DFT results

Task: estimate the r2SCAN meta-GGA result for substitutional Zn on the Cu site in CuZrSc<sub>4</sub> (P4/mmm, no. 123) (1 in 4).
Answer: cell parameter a 3.219 Å, c lattice constant 12.89 Å, average distance from the dopant site to its 8 nearest neighbors 2.821 Å and per-atom volume change ΔV/V<sub>0</sub> 0.670 %

Task: estimate the DFT (PBEsol) result for the (110) surface of CoPt8 (I4/mmm) (5.8 Å film).
Answer: mean density of states in a window of roughly ±0.2 eV centred on E<sub>F</sub> 1.534 states/eV per atom, spin polarisation near the Fermi level -14.81 % and largest on-site spin moment 2.088 Bohr magnetons

Q: What does HSE06 hybrid DFT give for Gd<sub>2</sub>SCl<sub>4</sub>(001) (C2/c, no. 15) (10.3 Å film)?
A: The largest on-site spin moment is 7.006 Bohr magnetons.

Q: What does optB86b-vdW give for a sheet of SnPtS2Se2 (Cm) (2 layers) (remark: doubtful)?
A: The electron affinity χ is 4.7 eV.

Q: What does r2SCAN meta-GGA give for Ga substituting for Pb in PbZrO3 (Imma) (1 in 8) (remark: doubtful: differences from other cells or methods may come from unequal k-meshes, smearings or other settings)?
A: The largest on-site spin moment is 0.167 Bohr magnetons.

Q: What does vdW-DF-cx give for substitutional Sn on the Se site in zinc-blende ZnSe (F-43m, no. 216) (1 in 16) (remark: doubtful)?
A: The computed widest gap in the density of states around E<sub>F</sub> is 0.535 eV.
In experiments on ZnSe (F-43m), the band gap is 2.7 eV (p-type).

Task: estimate the r2SCAN meta-GGA result for substitutional Ta on the Nb site in CrMo<sub>2</sub>NbN<sub>4</sub> (P3m1, no. 156) (1 in 4).
Answer: cell parameter a 2.823 Å, c lattice constant 11.24 Å, average distance from the dopant site to its 6 nearest neighbors 2.232 Å and per-atom volume change ΔV/V<sub>0</sub> 0.010 %

Task: estimate the SOGGA result for Sn<sub>4</sub>Ag(101) (P4/nbm, no. 125) (6.6 Å film).
Answer: computed VBM–CBM gap 0.0 eV

Q: What does r2SCAN+SOC give for NbTa<sub>2</sub>CN<sub>2</sub> (P3m1, no. 156)?
A: The mean density of states in a window of roughly ±0.4 eV centred on E<sub>F</sub> is 0.404 states/eV per atom.

Task: estimate the optB88-vdW result for Ag<sub>3</sub>PdSc<sub>4</sub>(110) (P4/mmm, no. 123) (11.8 Å film) (remark: doubtful: the k-mesh, or the interpolation on it, may be too coarse).
Answer: mean density of states in a window of roughly ±0.2 eV centred on E<sub>F</sub> 0.952 states/eV per atom

Q: What does r2SCAN meta-GGA give for Hf4SiP (P4/mcc)?
A: The mean density of states in a window of roughly ±0.4 eV centred on E<sub>F</sub> is 0.359 states/eV per atom.

Task: estimate the r2SCAN meta-GGA result for Ga<sub>2</sub>Ca<sub>8</sub>Si (C2/m, no. 12).
Answer: shortest interatomic distance d<sub>min</sub> 3.048 Å